Simulation summary

PBEsol on rescaled r²SCAN geometries run on Nb4N3 (I4/mmm), one O atom captured by the N monovacancy, most stable of the nonequivalent N vacancy sites, O neighboring 6 Nb (remark: not checked against measurements; the lowest interstitial has a host atom off its site, which may take a high barrier to reach; in the undisturbed crystal it would dissolve less, bind to vacancies more strongly and perhaps move faster) finished: ZPE-uncorrected E_bind(O_i–vacancy) with attraction taken as positive = 1.16 eV, E_b(O–vacancy) for interstitial O (positive = bound, incl. r²SCAN ZPE) = 1.16 eV